formula	case	method	remark	lg(r_net / s⁻¹) per site, competing pathways excluded, T = 150 °C	lg(r_net / s⁻¹) per site, competing pathways excluded, T = 250 °C	lg(r_net / s⁻¹) per site, competing pathways excluded, T = 350 °C	lg(r_net / s⁻¹) per site, competing pathways excluded, T = 450 °C
a-SiO2 (4.1 OH/nm²)	reaction O-H* + HfCp(OMe)3 → O-Hf(C5H5)(OMe)2* + MeOH (HfCp(OMe)3 = (cyclopentadienyl)trimethoxohafnium), 1.45 nm² periodic slab, gas held at 10 Pa	transition-state theory on ωB97M-V//r2SCAN+rVV10	r2SCAN+rVV10 missed its lab check on sticking probabilities; one patch of a glass that a learned potential made; the slab has a lower form	4.1	4.0	3.1	1.9